crystal; case; method; remark; ⟨d(C–Ge)⟩ (defect C, 3 neighbors, 64-site cell, 1 k-point) [Å]; ⟨d(N–Ge)⟩ (defect N, 3 neighbors, 64-site cell, 1 k-point) [Å]
germanium; carbon–nitrogen complex (C_Ge–N_Ge), C3v-symmetric defect of charge 0, computed at the measured unit-cell dimensions; HSE06; the cell may be too small; 1.989; 1.945